2×1-reconstructed Si(001) surface with its top layer of Ge, otherwise clean, reaction CH2* → CH* + H* (decomposition of an adsorbed fragment; the group's H moves to a surface Ge atom that is three or more bonds from its site) bridging neighbouring atoms of two dimers in one row (Ge and Ge), 2.36 nm² cell by transition-state theory on HSE06-D3(BJ)//r²SCAN+rVV10 (remark: r2SCAN+rVV10 missed its lab check on barriers; a state with two lone dangling bonds may have a lower, spin-polarized form; the surface rearranged as it relaxed) → base-10 logarithm of the rate constant in s⁻¹ for crossing the activation barrier at 400 °C -5.8, base-10 logarithm of the rate constant in s⁻¹ for crossing the activation barrier at 600 °C -1.3, base-10 logarithm of the rate constant in s⁻¹ for crossing the activation barrier at 800 °C 1.4, base-10 logarithm of the rate constant in s⁻¹ for crossing the activation barrier at 1000 °C 3.4
α-cristobalite SiO$_{2}$(101) with 4.9 Q3 silanols (single Si-OH) per nm², reaction O-Fe(C5H5)* + N2H4 → O-Fe(NHNH2)* + CpH (co-reactant's ligand exchange; following O-H* + FeCp2 → O-Fe(C5H5)* + CpH; the grafted Fe is bonded to one O and one OH of the surface), 1.63 nm² cell by transition-state theory on HSE06-D3(BJ)//r²SCAN+rVV10 (remark: r2SCAN+rVV10 missed its lab check on barriers; a lower path may exist; the products lie above the transition state) → log10 k$_{ads}$→TS (k in s⁻¹) at 400 °C 2.2
bare monoclinic HfO2(-111), reaction H2O → OH* + H* (dissociative adsorption), 1.31 nm² cell by transition-state theory on r²SCAN+rVV10 (remark: this method missed its lab check on barriers; a lower path may exist) → log10 surface reaction rate constant (s⁻¹, from the adsorbed state, 100 °C) 9.7, log10 surface reaction rate constant (s⁻¹, from the adsorbed state, 200 °C) 10.3, log10 surface reaction rate constant (s⁻¹, from the adsorbed state, 300 °C) 10.8, log10 surface reaction rate constant (s⁻¹, from the adsorbed state, 400 °C) 11.1
4H-SiC(0001) with one OH on each top Si atom, reaction O-H* + WF6 → O-WF5* + HF (first ligand exchange), 0.98 nm² cell by transition-state theory on r²SCAN+rVV10 (remark: this method missed its lab check on barriers; a lower path may exist; on the hexagonally stacked one of this polytype's two terraces) → log10 k$_{ads}$→TS (k in s⁻¹) at 300 °C 4.2, log10 k$_{ads}$→TS (k in s⁻¹) at 400 °C 5.1
adsorbate-free InAs(110), reaction H2S → SH* + H* (dissociative adsorption), 1.57 nm² cell by transition-state theory on rev-vdW-DF2//r²SCAN+rVV10 (remark: r2SCAN+rVV10 missed its lab check on barriers) → log10 k$_{ads}$→TS (k in s⁻¹) at 300 °C 5.8, log10 k$_{ads}$→TS (k in s⁻¹) at 400 °C 6.8
β-Si3N4(10-10) with 4.5 NH2 and 4.5 NH per nm², etch step (*N)SiF3 + HF(g) + H2O(g) → *NH + H2O(g) + SiF4(g) (HF breaking the last Si-N back bond, with H2O as the proton's relay; once the site has reacted with 2 HF; the site also has a dative bond to *NH2), 1.32 nm² cell by transition-state theory on HSE06-D3(BJ)//r²SCAN+rVV10 (remark: r2SCAN+rVV10 missed its lab check on barriers) → log10 of the elementary-step rate constant in s⁻¹ from the adsorbed state at T = 25 °C -6.9, log10 of the elementary-step rate constant in s⁻¹ from the adsorbed state at T = 250 °C 1.3, log10 of the elementary-step rate constant in s⁻¹ from the adsorbed state at T = 600 °C 5.7
(NH$_{2}$ + H)/GaN(10-10) at a coverage of one NH$_{2}$ on each surface Ga and one H on each surface N, reaction N-H* + TiCl4 → N-TiCl3* + HCl (first ligand exchange), 0.99 nm² cell by transition-state theory on r²SCAN+rVV10 (remark: this method missed its lab check on barriers; a higher saddle may lie on the way; the products lie above the transition state) → log10 surface reaction rate constant (s⁻¹, from the adsorbed state, 100 °C) -0.3, log10 surface reaction rate constant (s⁻¹, from the adsorbed state, 200 °C) 2.3, log10 surface reaction rate constant (s⁻¹, from the adsorbed state, 300 °C) 4.0, log10 surface reaction rate constant (s⁻¹, from the adsorbed state, 400 °C) 5.2
(NH$_{2}$ + H)/AlN(10-10) (1 NH$_{2}$ per top Al site, 1 H per top N site), etch step *Al + *NH2 + HCl(g) + H2O(g) → *Al-Cl + H2O(g) + NH3(g) (HCl turning NH2 into NH3, with H2O as the proton's relay), 0.93 nm² cell by transition-state theory on HSE06-D3(BJ)//r²SCAN+rVV10 (remark: not checked against measurements; a higher saddle may lie on the way; the products lie above the transition state; the saddle covers only a later part of the step) → barrier-crossing rate constant from the first point on the reaction path at 25 °C, expressed as log10(k/s⁻¹) -9.1, barrier-crossing rate constant from the first point on the reaction path at 250 °C, expressed as log10(k/s⁻¹) 0.4, barrier-crossing rate constant from the first point on the reaction path at 600 °C, expressed as log10(k/s⁻¹) 5.5